Relaxed structures from a DFT study of these cases:
- an O vacancy with added H near the interface of monoclinic HfO2(001) on amorphous SiO2
- an O vacancy near the interface of monoclinic HfO2(001) on amorphous SiO2

They can include metastable forms and reference structures, such as a clean host or a free molecule. Learned potentials proposed many of the starting structures, and made any amorphous part.

A periodic cell (HHf50O177Si39, net moment 1 μB), relaxed in r2SCAN:
267
Lattice="11.4649 0 0 0.1224 11.5557 0 0 0 26.6217" pbc="T T T"
O 10.497 1.841 0.101
O 0.54 4.088 0.051
O 2.887 8.654 0.098
O 7.942 8.844 0.11
O 3.454 11.327 0.09
O 1.182 6.74 0.209
O 6.149 4.171 0.292
O 2.784 2.303 0.511
O 9.654 5.303 0.535
O 0.593 9.32 0.522
O 7.459 0.253 0.627
Hf 5.683 11.41 0.683
O 5.463 7.018 0.759
Hf 3.551 6.789 0.953
Hf 9.998 9.027 0.98
Hf 0.784 2.243 1.221
Hf 7.757 4.504 1.232
Hf 9.128 0.798 1.405
Hf 4.729 3.202 1.383
Hf 0.14 5.593 1.585
Hf 2.412 10.11 1.556
O 3.61 4.906 1.747
Hf 6.827 8.001 1.678
O 1.197 0.326 1.78
O 8.307 2.697 1.795
O 5.853 9.738 1.886
O 10.638 7.367 2.003
O 5.479 1.457 2.361
O 10.138 10.701 2.407
O 0.919 3.783 2.542
O 7.754 6.177 2.458
O 3.295 8.367 2.572
O 10.819 1.76 2.74
O 8.619 8.684 2.723
O 6.297 4.036 2.812
O 1.683 6.288 2.823
O 3.862 10.981 2.78
O 3.552 2.867 3.233
O 10.345 5.136 3.24
O 8.155 0.577 3.293
O 1.254 9.753 3.281
O 5.897 7.598 3.499
Hf 0.218 0.018 3.66
Hf 7.148 2.311 3.681
Hf 2.627 4.633 3.697
Hf 9.503 6.987 3.712
Hf 4.84 9.365 3.752
Hf 3.981 1.067 4.03
Hf 1.779 7.948 4.136
Hf 8.674 10.315 4.104
Hf 10.869 3.367 4.154
Hf 6.326 5.702 4.166
O 1.943 0.799 4.413
O 6.659 10.054 4.45
O 8.859 3.073 4.482
O 4.327 5.412 4.467
O 11.233 7.58 4.568
O 5.874 1.33 5.032
O 1.32 3.654 5.099
O 8.228 5.945 5.11
O 10.562 10.563 5.067
O 3.655 8.268 5.165
O 11.156 1.485 5.341
O 6.603 3.797 5.374
O 2.072 6.099 5.414
O 8.954 8.404 5.371
O 4.376 10.742 5.353
O 3.602 2.055 5.909
O 1.37 8.989 5.934
O 8.29 11.292 5.939
O 10.506 4.39 5.965
O 5.964 6.604 6.048
Hf 1.598 1.745 6.291
Hf 8.485 4.069 6.335
Hf 10.854 8.645 6.349
Hf 6.285 10.976 6.297
Hf 3.937 6.379 6.373
Hf 9.913 0.429 6.722
Hf 5.325 2.765 6.709
Hf 0.782 5.084 6.78
Hf 7.707 7.362 6.784
Hf 3.108 9.68 6.756
O 8.94 2.228 7.078
O 4.371 4.55 7.128
O 6.71 9.134 7.09
O 2.135 11.461 7.061
O 11.329 6.882 7.227
O 6.218 1.065 7.652
O 1.663 3.369 7.706
O 10.902 10.284 7.698
O 8.589 5.669 7.756
O 4.006 7.976 7.77
O 4.792 10.541 7.939
O 0.108 1.302 7.957
O 7.021 3.647 7.981
O 2.455 5.941 8.039
O 9.355 8.22 8.029
O 8.847 0.104 8.527
O 4.296 2.452 8.544
O 2.016 9.324 8.534
O 11.187 4.75 8.614
O 6.664 7.043 8.672
Hf 7.913 1.895 8.889
Hf 5.679 8.822 8.936
Hf 1.079 11.129 8.921
Hf 3.341 4.23 8.97
Hf 10.229 6.535 9.05
Hf 4.731 0.626 9.292
Hf 0.194 2.927 9.353
Hf 7.111 5.215 9.425
Hf 2.515 7.566 9.449
Hf 9.408 9.855 9.392
O 2.715 0.283 9.665
O 9.643 2.549 9.739
O 7.412 9.525 9.722
O 5.099 4.91 9.862
O 0.532 7.129 9.94
O 6.617 0.86 10.245
O 2.069 3.189 10.296
O 11.284 10.145 10.329
O 8.962 5.442 10.378
O 4.431 7.751 10.391
O 7.334 3.327 10.54
O 5.142 10.242 10.513
O 0.447 1.059 10.571
O 2.836 5.624 10.63
O 9.712 7.94 10.712
O 4.363 1.603 11.096
O 2.098 8.858 11.119
O 8.943 11.018 11.101
O 11.296 3.912 11.226
Hf 2.351 1.234 11.501
Hf 9.247 3.621 11.544
O 6.714 6.146 11.512
Hf 4.72 5.931 11.626
Hf 7.052 10.439 11.607
Hf 0.135 8.262 11.666
Hf 10.505 0.202 11.887
Hf 6.228 2.161 11.852
Hf 3.849 9.498 11.903
Hf 1.581 4.595 12.024
Hf 8.43 7 12.342
O 7.63 8.783 12.403
O 2.958 11.154 12.366
O 5.096 3.831 12.541
O 1.468 6.891 12.556
O 2.579 2.887 12.838
O 10.687 9.812 12.784
O 7.135 0.564 12.895
O 7.943 2.803 12.951
O 9.364 4.979 13.029
O 4.01 7.737 12.989
O 5.42 10.438 13.093
O 0.558 0.644 13.219
O 10.505 7.11 13.179
O 3.312 5.409 13.254
Si 4.041 3.066 13.548
H 10.042 9.569 13.46
Si 8.516 1.345 13.619
O 4.806 1.563 13.627
O 0.486 4.791 13.64
Si 2.727 6.897 13.571
Si 10.592 5.591 13.912
Si 5.059 0.007 14.244
O 8.049 6.873 14.325
O 1.5 9.812 14.257
Si 0.788 11.297 14.545
O 3.88 3.509 15.05
O 2.309 7.41 15.052
O 3.912 11.016 15.052
O 10.803 10.983 15.229
O 8.197 1.598 15.255
O 6.124 0.171 15.43
O 9.021 9.045 15.429
O 10.385 5.36 15.506
Si 1.603 8.788 15.536
O 1.546 0.429 15.731
Si 8.226 7.627 15.718
O 11.543 8.587 16.015
Si 10.344 9.688 16.091
Si 6.907 1.347 16.213
Si 2.928 11.124 16.307
O 5.993 2.701 16.405
O 6.786 7.883 16.381
Si 4.615 3.563 16.476
O 2.446 9.603 16.666
O 4.789 5.143 16.77
O 9.034 6.888 16.949
Si 10.245 5.82 17.048
O 3.532 2.969 17.51
O 0.162 6.503 17.535
O 3.447 0.318 17.573
O 4.598 7.698 17.639
O 10.071 10.112 17.595
O 7.199 0.776 17.71
Si 6.108 8.309 17.77
Si 4.215 6.139 17.919
O 6.341 9.891 17.885
O 2.633 6.003 18.123
O 9.987 4.669 18.204
Si 3.078 1.692 18.368
O 1.495 1.692 18.661
Si 7.01 11.096 18.734
Si 1.195 6.337 18.756
Si 10.004 10.544 19.137
O 6.688 7.665 19.157
O 10.747 0.33 19.348
O 4.984 5.653 19.256
O 8.423 10.73 19.468
O 1.262 7.696 19.613
O 3.942 1.754 19.715
Si 10.698 4.351 19.662
O 0.657 5.131 19.691
Si 0.364 1.438 19.797
O 10.98 2.793 19.942
O 5.889 11.387 19.858
Si 6.16 6.42 20.045
O 10.701 9.387 20.034
O 7.396 5.436 20.32
Si 0.706 8.889 20.522
O 1.805 10.092 20.456
Si 4.787 0.795 20.694
O 9.807 4.841 20.926
O 1.141 0.974 21.164
O 5.819 1.708 21.525
O 5.49 6.826 21.477
Si 8.34 4.996 21.556
Si 2.167 11.226 21.574
O 3.768 11.552 21.559
O 5.231 4.198 21.982
O 7.756 3.576 22.145
O 0.576 8.434 22.075
Si 6.249 2.998 22.373
Si 5.046 5.705 22.561
O 8.308 6.172 22.699
O 1.685 10.611 23.018
O 3.553 5.839 23.101
Si 0.742 9.319 23.417
O 6.068 2.484 23.908
O 6.008 5.829 23.857
Si 7.403 6.597 23.996
O 10.763 9.789 23.951
O 10.142 0.692 24.324
O 7.128 8.164 24.254
O 11.246 2.984 24.414
O 1.711 4.692 24.356
O 8.277 10.42 24.501
O 3.536 1.435 24.587
Si 3.223 5.186 24.558
O 1.344 8.41 24.607
O 10.71 5.501 24.758
Si 9.809 10.761 24.802
Si 4.812 2.438 24.902
O 4.14 3.896 24.932
Si 0.337 4.361 25.062
Si 11.098 1.609 25.203
O 8.147 6.021 25.323
Si 7.275 9.414 25.295
O 1.132 1.065 25.668
O 3.456 6.233 25.708
O 5.941 10.197 25.717
Si 9.692 6.217 25.784
Si 2.765 1.096 25.976
O 10.145 7.728 26.008
Si 1.387 8.226 26.204
O 5.221 1.835 26.372
O 9.98 10.768 26.421

A periodic cell (HHf50O177Si39, net moment 1 μB), relaxed in r2SCAN:
267
Lattice="11.4649 0 0 0.1224 11.5557 0 0 0 26.6217" pbc="T T T"
O 0.534 4.096 0.046
O 10.49 1.851 0.095
O 2.884 8.659 0.093
O 7.939 8.855 0.109
O 3.448 11.332 0.085
O 1.179 6.744 0.204
O 6.141 4.177 0.287
O 2.775 2.308 0.504
O 9.651 5.309 0.537
O 0.589 9.325 0.516
O 7.453 0.263 0.621
Hf 5.678 11.419 0.681
O 5.463 7.023 0.755
Hf 3.55 6.796 0.946
Hf 9.994 9.035 0.975
Hf 0.777 2.251 1.216
Hf 7.748 4.513 1.226
Hf 9.123 0.807 1.398
Hf 4.722 3.208 1.378
Hf 0.136 5.601 1.583
Hf 2.409 10.116 1.551
O 3.604 4.913 1.74
Hf 6.824 8.008 1.677
O 1.19 0.332 1.77
O 8.301 2.708 1.789
O 5.85 9.745 1.881
O 10.632 7.374 1.996
O 5.474 1.466 2.356
O 10.132 10.71 2.394
O 0.916 3.79 2.538
O 7.752 6.184 2.456
O 3.293 8.374 2.567
O 10.813 1.769 2.734
O 8.615 8.691 2.72
O 6.293 4.045 2.808
O 1.68 6.296 2.818
O 3.86 10.989 2.773
O 3.55 2.877 3.228
O 10.345 5.146 3.242
O 8.15 0.586 3.287
O 1.253 9.762 3.276
O 5.895 7.606 3.496
Hf 0.215 0.026 3.651
Hf 7.146 2.321 3.676
Hf 2.623 4.643 3.693
Hf 9.5 6.995 3.71
Hf 4.837 9.374 3.746
Hf 3.977 1.076 4.024
Hf 1.776 7.956 4.13
Hf 8.668 10.323 4.096
Hf 10.866 3.376 4.151
Hf 6.324 5.711 4.165
O 1.939 0.813 4.403
O 6.653 10.062 4.447
O 8.857 3.081 4.477
O 4.324 5.423 4.462
O 11.23 7.595 4.556
O 5.872 1.338 5.028
O 10.552 10.576 5.044
O 1.318 3.663 5.097
O 8.227 5.952 5.11
O 3.653 8.277 5.159
O 11.153 1.494 5.333
O 4.372 10.753 5.346
O 6.601 3.805 5.37
O 2.068 6.107 5.408
O 8.95 8.411 5.372
O 3.6 2.065 5.903
O 1.368 8.993 5.93
O 8.284 11.299 5.935
O 10.505 4.389 5.968
O 5.963 6.611 6.048
Hf 1.596 1.759 6.283
Hf 8.483 4.078 6.334
Hf 10.851 8.65 6.343
Hf 6.279 10.982 6.297
Hf 3.932 6.393 6.366
Hf 9.904 0.443 6.703
Hf 5.329 2.766 6.702
Hf 3.105 9.693 6.749
Hf 0.78 5.091 6.781
Hf 7.707 7.365 6.788
O 2.127 11.475 7.045
O 8.929 2.238 7.076
O 4.375 4.556 7.118
O 6.706 9.137 7.087
O 11.316 6.88 7.212
O 6.216 1.072 7.65
O 1.666 3.374 7.711
O 10.889 10.306 7.65
O 8.587 5.669 7.761
O 4.001 7.987 7.762
O 4.786 10.551 7.934
O 0.097 1.329 7.951
O 7.015 3.655 7.982
O 2.458 5.949 8.027
O 9.357 8.22 8.038
O 8.848 0.125 8.528
O 4.293 2.458 8.538
O 2.022 9.348 8.531
O 11.194 4.754 8.626
O 6.664 7.046 8.678
Hf 7.906 1.906 8.889
Hf 3.352 4.237 8.941
Hf 5.669 8.825 8.932
Hf 1.064 11.15 8.903
Hf 10.243 6.547 9.067
Hf 4.713 0.63 9.299
Hf 0.178 2.925 9.361
Hf 7.125 5.218 9.425
Hf 2.491 7.591 9.441
Hf 9.393 9.873 9.366
O 2.698 0.301 9.664
O 9.638 2.59 9.739
O 7.396 9.537 9.708
O 5.105 4.919 9.859
O 0.532 7.152 9.903
O 6.608 0.86 10.241
O 11.265 10.143 10.225
O 2.062 3.218 10.305
O 8.965 5.468 10.398
O 4.437 7.745 10.393
O 7.326 3.326 10.544
O 5.127 10.244 10.507
O 0.435 1.048 10.572
O 2.845 5.622 10.606
O 9.703 7.954 10.758
O 4.345 1.606 11.103
O 2.105 8.825 11.133
O 8.944 10.967 11.118
O 11.304 3.977 11.274
Hf 2.316 1.213 11.525
O 6.721 6.124 11.537
Hf 9.229 3.611 11.565
Hf 4.739 5.933 11.622
Hf 7.041 10.432 11.598
Hf 0.116 8.316 11.716
Hf 10.543 0.065 11.927
Hf 6.216 2.149 11.851
Hf 1.626 4.606 11.919
Hf 3.855 9.475 11.905
Hf 8.432 7.031 12.326
O 2.963 11.133 12.349
O 7.512 8.729 12.377
O 1.431 6.805 12.549
O 5.086 3.818 12.553
O 10.977 9.863 12.743
O 2.546 2.906 12.839
O 7.118 0.55 12.882
O 7.935 2.772 12.946
O 3.993 7.699 12.983
O 9.355 4.923 13.097
O 5.407 10.423 13.093
O 0.632 0.713 13.213
O 3.282 5.375 13.245
O 10.518 7.069 13.203
Si 4.021 3.051 13.545
Si 8.522 1.304 13.602
O 4.761 1.539 13.637
Si 2.704 6.868 13.555
O 0.473 4.759 13.781
Si 10.481 5.634 13.993
O 1.587 9.815 14.263
Si 5.165 11.538 14.251
O 8.162 6.889 14.356
H 0.649 4.17 14.525
Si 0.829 11.289 14.495
O 2.277 7.377 15.035
O 3.842 3.493 15.05
O 3.937 10.949 15.093
O 8.208 1.586 15.243
O 10.839 11.011 15.174
O 6.134 0.16 15.409
Si 1.583 8.77 15.517
O 8.945 9.123 15.541
O 10.418 5.333 15.585
O 1.575 0.418 15.709
Si 8.238 7.663 15.751
O 11.499 8.566 15.911
Si 10.352 9.729 16.029
Si 6.915 1.331 16.192
Si 2.914 11.077 16.316
O 5.988 2.682 16.377
O 6.768 7.822 16.38
Si 4.606 3.53 16.467
O 2.397 9.565 16.687
O 4.778 5.109 16.769
O 9.052 6.916 16.979
Si 10.253 5.857 17.122
O 3.527 2.92 17.497
O 3.427 0.262 17.593
O 0.179 6.54 17.58
O 4.586 7.67 17.642
O 10.238 10.19 17.555
O 7.197 0.76 17.691
Si 6.096 8.286 17.762
Si 4.223 6.107 17.924
O 6.329 9.871 17.86
O 2.64 5.96 18.136
O 10.003 4.699 18.264
Si 3.083 1.648 18.371
O 1.502 1.675 18.682
Si 7.028 11.066 18.703
Si 1.227 6.35 18.792
Si 10.056 10.545 19.102
O 6.683 7.659 19.154
O 5.01 5.625 19.25
O 10.742 0.346 19.43
O 8.459 10.674 19.385
O 1.345 7.71 19.635
O 3.973 1.721 19.7
Si 10.723 4.369 19.719
O 0.672 5.163 19.74
Si 0.384 1.442 19.837
O 5.937 11.364 19.86
O 11.02 2.813 19.978
Si 6.171 6.41 20.045
O 10.744 9.369 19.988
O 7.42 5.444 20.332
Si 0.743 8.905 20.516
O 1.829 10.119 20.46
Si 4.827 0.775 20.685
O 9.825 4.847 20.979
O 1.185 0.995 21.197
O 5.853 1.706 21.506
O 5.489 6.816 21.471
Si 8.346 5.005 21.582
Si 2.204 11.237 21.59
O 3.809 11.544 21.567
O 5.232 4.192 21.975
O 0.589 8.455 22.068
O 7.759 3.586 22.164
Si 6.253 2.995 22.37
Si 5.042 5.698 22.556
O 8.305 6.183 22.72
O 1.718 10.614 23.029
O 3.548 5.835 23.091
Si 0.755 9.332 23.416
O 6.056 2.476 23.901
O 6 5.824 23.856
O 10.777 9.809 23.943
Si 7.388 6.601 24.01
O 10.129 0.703 24.318
O 7.108 8.166 24.264
O 11.245 2.99 24.407
O 1.7 4.709 24.352
O 8.28 10.412 24.49
O 3.525 1.437 24.581
Si 3.216 5.191 24.552
O 1.343 8.409 24.603
O 10.694 5.503 24.755
Si 9.809 10.767 24.793
Si 4.801 2.439 24.896
O 4.129 3.897 24.923
Si 0.328 4.369 25.059
Si 11.091 1.616 25.197
O 8.131 6.027 25.34
Si 7.271 9.421 25.294
O 1.122 1.067 25.662
O 3.457 6.239 25.701
O 5.94 10.212 25.712
Si 9.683 6.222 25.786
Si 2.755 1.099 25.971
O 10.136 7.734 26.001
Si 1.384 8.23 26.2
O 5.212 1.84 26.366
O 9.977 10.775 26.412

A periodic cell (HHf50O177Si39, net moment 1 μB), relaxed in r2SCAN:
267
Lattice="11.4649 0 0 0.1224 11.5557 0 0 0 26.6217" pbc="T T T"
O 0.532 4.087 0.047
O 10.49 1.839 0.096
O 2.88 8.651 0.09
O 7.935 8.842 0.107
O 3.447 11.326 0.085
O 1.174 6.739 0.205
O 6.144 4.171 0.296
O 2.776 2.302 0.506
O 9.646 5.301 0.532
O 0.586 9.318 0.514
O 7.45 0.251 0.625
Hf 5.675 11.408 0.682
O 5.457 7.017 0.751
Hf 3.546 6.788 0.947
Hf 9.991 9.025 0.973
Hf 0.777 2.243 1.216
Hf 7.752 4.501 1.234
Hf 9.121 0.796 1.398
Hf 4.722 3.199 1.382
Hf 2.405 10.108 1.548
Hf 0.133 5.592 1.582
O 3.607 4.907 1.746
Hf 6.82 7.996 1.675
O 1.189 0.324 1.771
O 8.301 2.695 1.795
O 5.848 9.734 1.883
O 10.629 7.364 1.997
O 5.472 1.455 2.359
O 10.129 10.7 2.395
O 0.913 3.782 2.539
O 7.748 6.174 2.459
O 3.288 8.364 2.565
O 10.812 1.76 2.735
O 8.611 8.681 2.718
O 6.293 4.032 2.819
O 1.677 6.285 2.82
O 3.857 10.979 2.772
O 3.543 2.864 3.227
O 10.338 5.134 3.239
O 8.148 0.575 3.29
O 1.248 9.751 3.272
O 5.888 7.591 3.495
Hf 0.212 0.015 3.65
Hf 7.144 2.308 3.684
Hf 2.621 4.631 3.695
Hf 9.495 6.984 3.708
Hf 4.833 9.362 3.746
Hf 3.977 1.065 4.024
Hf 1.773 7.946 4.128
Hf 8.664 10.311 4.094
Hf 10.86 3.366 4.151
Hf 6.319 5.699 4.171
O 1.938 0.798 4.405
O 6.65 10.049 4.446
O 8.852 3.074 4.483
O 4.322 5.402 4.474
O 11.226 7.579 4.558
O 5.869 1.327 5.03
O 10.549 10.564 5.045
O 1.313 3.653 5.097
O 8.223 5.941 5.114
O 3.648 8.264 5.159
O 11.149 1.482 5.332
O 4.369 10.741 5.346
O 6.599 3.796 5.391
O 2.066 6.098 5.413
O 8.945 8.399 5.367
O 3.598 2.061 5.901
O 1.362 8.991 5.921
O 8.28 11.283 5.936
O 10.5 4.38 5.971
O 5.957 6.602 6.051
Hf 1.594 1.746 6.28
Hf 8.48 4.066 6.346
Hf 10.846 8.643 6.336
Hf 6.276 10.97 6.295
Hf 3.929 6.375 6.377
Hf 9.9 0.43 6.704
Hf 5.318 2.761 6.714
Hf 3.1 9.675 6.747
Hf 0.778 5.084 6.781
Hf 7.703 7.354 6.786
O 8.915 2.22 7.074
O 4.375 4.551 7.143
O 6.699 9.125 7.089
O 2.14 11.466 7.051
O 11.318 6.879 7.217
O 6.205 1.06 7.648
O 1.663 3.365 7.706
O 10.884 10.291 7.654
O 8.58 5.661 7.765
O 3.997 7.974 7.767
O 0.101 1.308 7.941
O 4.779 10.537 7.933
O 7.014 3.638 8.02
O 2.451 5.936 8.04
O 9.349 8.211 8.024
O 8.843 0.111 8.527
O 4.277 2.446 8.544
O 2.007 9.327 8.519
O 11.196 4.753 8.622
O 6.658 7.033 8.684
Hf 7.91 1.885 8.899
Hf 5.662 8.816 8.935
Hf 1.068 11.134 8.9
Hf 3.335 4.232 8.976
Hf 10.244 6.544 9.058
Hf 4.698 0.615 9.281
Hf 0.2 2.916 9.337
Hf 7.11 5.217 9.444
Hf 9.391 9.848 9.364
Hf 2.489 7.577 9.456
O 2.692 0.284 9.684
O 9.645 2.592 9.704
O 7.386 9.542 9.707
O 5.102 4.888 9.885
O 0.529 7.14 9.921
O 6.581 0.853 10.228
O 11.256 10.15 10.233
O 2.055 3.191 10.307
O 8.971 5.442 10.393
O 4.435 7.738 10.395
O 5.119 10.242 10.506
O 0.422 1.036 10.567
O 7.357 3.297 10.612
O 2.833 5.628 10.634
O 9.691 7.961 10.723
O 4.339 1.615 11.098
O 2.107 8.864 11.113
O 8.941 10.972 11.11
O 11.286 3.907 11.229
Hf 2.29 1.233 11.532
Hf 9.288 3.634 11.511
O 6.721 6.117 11.528
Hf 4.716 5.954 11.626
Hf 7.044 10.453 11.585
Hf 0.109 8.298 11.721
Hf 6.143 2.148 11.826
Hf 10.55 0.031 11.905
Hf 3.838 9.504 11.908
Hf 1.584 4.612 12.034
Hf 8.419 7.045 12.349
O 7.524 8.761 12.369
O 2.987 11.174 12.382
O 5.097 3.829 12.579
O 1.463 6.904 12.588
O 10.964 9.848 12.746
O 7.187 0.659 12.83
O 2.571 2.906 12.84
O 4.016 7.746 12.998
O 9.332 4.88 13.11
O 10.467 7.035 13.139
O 5.447 10.492 13.078
O 0.618 0.707 13.195
O 7.841 2.913 13.162
O 3.313 5.419 13.256
O 4.768 1.556 13.647
Si 4.022 3.07 13.569
O 0.477 4.774 13.644
Si 2.732 6.91 13.588
Si 8.561 1.285 13.659
H 7.915 3.651 13.789
Si 10.58 5.562 13.928
Si 5.035 0.003 14.264
O 8.062 6.89 14.337
O 1.595 9.834 14.268
Si 0.836 11.306 14.496
O 3.861 3.513 15.07
O 2.333 7.415 15.075
O 3.958 10.935 15.113
O 10.848 11.016 15.182
O 8.238 1.592 15.291
O 6.155 0.195 15.392
O 10.394 5.358 15.528
Si 1.595 8.791 15.529
O 8.959 9.097 15.482
O 1.596 0.449 15.687
Si 8.22 7.655 15.733
O 11.509 8.57 15.9
Si 10.348 9.715 16.009
Si 6.916 1.35 16.219
Si 2.916 11.103 16.32
O 6.018 2.723 16.368
O 6.765 7.854 16.388
Si 4.624 3.565 16.482
O 2.379 9.605 16.708
O 4.802 5.143 16.775
O 9.035 6.904 16.953
Si 10.251 5.847 17.063
O 3.572 2.95 17.529
O 10.183 10.158 17.536
O 3.442 0.298 17.583
O 0.16 6.546 17.554
O 4.578 7.698 17.645
O 7.169 0.782 17.717
Si 6.09 8.306 17.769
Si 4.211 6.135 17.92
O 6.323 9.891 17.868
O 2.629 5.977 18.11
O 9.996 4.688 18.213
Si 3.094 1.674 18.378
O 1.511 1.7 18.671
Si 7.018 11.077 18.725
Si 1.207 6.347 18.761
Si 10.047 10.541 19.082
O 6.67 7.675 19.163
O 4.979 5.653 19.259
O 10.756 0.338 19.369
O 8.456 10.695 19.393
O 1.321 7.697 19.624
O 3.967 1.723 19.719
Si 10.706 4.362 19.67
O 0.659 5.148 19.7
Si 0.378 1.444 19.806
O 10.996 2.804 19.946
O 5.927 11.36 19.883
Si 6.155 6.423 20.047
O 10.734 9.374 19.978
O 7.395 5.443 20.32
Si 0.729 8.896 20.506
O 1.823 10.104 20.455
Si 4.813 0.772 20.704
O 9.807 4.844 20.932
O 1.163 0.984 21.172
O 5.839 1.699 21.527
O 5.484 6.822 21.48
Si 8.338 5.002 21.556
Si 2.183 11.23 21.58
O 3.788 11.54 21.574
O 5.228 4.19 21.977
O 7.755 3.582 22.147
O 0.573 8.448 22.061
Si 6.251 2.995 22.374
Si 5.04 5.696 22.559
O 8.303 6.177 22.699
O 1.691 10.613 23.02
O 3.547 5.83 23.097
Si 0.74 9.323 23.409
O 6.065 2.485 23.909
O 6.002 5.82 23.856
O 10.761 9.792 23.943
Si 7.393 6.595 23.996
O 10.131 0.692 24.319
O 7.113 8.16 24.255
O 11.238 2.982 24.409
O 1.703 4.688 24.353
O 8.271 10.412 24.494
O 3.532 1.434 24.583
Si 3.216 5.182 24.555
O 1.336 8.406 24.598
O 10.702 5.498 24.755
Si 9.802 10.758 24.794
Si 4.808 2.436 24.901
O 4.134 3.893 24.933
Si 0.329 4.358 25.058
Si 11.09 1.606 25.197
O 8.138 6.019 25.323
Si 7.267 9.411 25.292
O 1.125 1.063 25.66
O 3.448 6.232 25.703
O 5.935 10.198 25.715
Si 9.684 6.215 25.781
Si 2.757 1.095 25.971
O 10.137 7.726 26.002
Si 1.379 8.223 26.196
O 5.216 1.833 26.371
O 9.972 10.766 26.413
